Simulation summary

Within r²SCAN, NiS6Ti3 [R-3] is found to have an enthalpy of formation of -1.4 eV per atom.

Within r2SCAN+rVV10, C12H9Ag3As2N2O12 [P-1] is found to have an enthalpy of formation of -0.4 eV per atom.

Within r2SCAN+U, a randomly substituted solid solution of Fe1.5Rh0.5O3 [R-3c] is found to have an enthalpy of formation of -1.5 eV per atom.

A randomly substituted solid solution of Sr3Fe3Nb0.2Sb0.8Si2O14 [P321] was studied in r2SCAN+U, where its enthalpy of formation equals -2.6 eV per atom.

B3 MgS was studied in r²SCAN, where its enthalpy of formation equals -1.6 eV per atom. Experimentally, MgS (Fm-3m) has a formation enthalpy of -333 kJ/mol.

Within r2SCAN+rVV10, a randomly substituted solid solution of Bi2Te1.867Se1.133 [R-3m] is found to have an enthalpy of formation of -0.3 eV per atom.

Within r2SCAN+U, a randomly substituted solid solution of GdTi0.875Ga0.125O3 [Pnma] is found to have an enthalpy of formation of -3.5 eV per atom.

Ca2GaPt [R3m] was studied in r2SCAN+rVV10, where its enthalpy of formation equals -0.7 eV per atom.

Within r²SCAN, Ir3La [R-3m] is found to have an enthalpy of formation of -0.6 eV per atom.

MoSe4W [P-6m2] was studied in r2SCAN+rVV10, where its enthalpy of formation equals -0.7 eV per atom.